First-principles data

ZnSn₂O₅ [Cmcm], (001) face, thickness t = 5.1 Å by rigid-ion Morse (force field) => surface energy 2.0 J/m2
MgAg₃, (100)-cut slab, thickness t ≈ 8 Å by revPBE (remark: doubtful) => density of states within about 0.2 eV of the Fermi level 0.320 states/eV per atom
orthorhombic tridymite (SiO₂) [C222₁], (110) face, thickness t = 4.4 Å by PBEsol+D3 (remark: doubtful: it includes the strain energy of another functional's geometry) => surface energy 0.6 J/m2; vs measured: SiO2 (amorphous): mean surface energy = 0.27 J/m² (surface enthalpy)
rock-salt RbH, (110) face, thickness t = 16.8 Å by DFT-PBEsol => ionization energy 3.2 eV
ordered Sc₀.₅In₀.₅N [P4/mmm] by rev-vdW-DF2 => calculated band gap 0.5 eV
ordered LiTa₀.₅Nb₀.₅O₃ [R3̄], (112̄0) face, thickness t = 10.4 Å by HSE06@PBE (remark: doubtful: the cells may differ in a second way, such as a distortion that only some of them made, so their differences needn't come from the stated change) => electron affinity 2.9 eV
Na₃Cl₂I [P3̄m1], S substitutional on I, substituted fraction x = 1/4 by PBEsol0 (remark: doubtful) => net spin moment of the cell 1 μB
Sr2HfTiO6 [I4/m], (100) surface, 11.1 Å film by DFT (LDA) => mean distance to the nearest neighbour 2.026 Å, distance between the film's outermost nuclei 10.26 Å, shortest distance between two atoms 1.753 Å
MgZn₂O₃ [P3m1], N substitutional on O (next to 3 Mg and 1 Zn), with 16.7% nitrogen by DFT-PBE => net spin moment of the cell 0.951 μB, largest spin moment on one atom 0.603 μB
SbGa2P2As [Imm2], (100) surface, 7.8 Å film by DFT-PBEsol (remark: doubtful: it includes the strain energy of another functional's geometry) => surface energy 0.7 J/m2
PbCdI₄ [P2/m], ultrathin sheet, 2 layers thick by MACE-MPA-0+D3(BJ) (machine-learned potential) => cleavage energy 0.2 J/m2
MnTiO3 [R3c], Mg substituting for Mn, 1 in 8 by LDA+U => net spin moment of the cell 5 μB, largest spin moment on one atom 4.488 μB
InGaAlP₃ [P3m1], (112̄0) face, thickness t = 4.0 Å by DFT-PBEsol => surface energy 0.7 J/m2
ordered HfSe₀.₅Te₁.₅ [P3m1], Cl substitutional on Se, substituted fraction x = 1/4 by TPSS (remark: doubtful: it includes the strain energy of another functional's geometry) => substitution energy -0.3 eV
ZnCl2 [Pna21], (010) surface, 15.6 Å film by DFT-PBEsol => ionization energy 7.5 eV
HfTiC2 [C2/m], Nb substituting for Ti, 25% Nb by LAK => density of states within about 0.4 eV of the Fermi level 0.157 states/eV per atom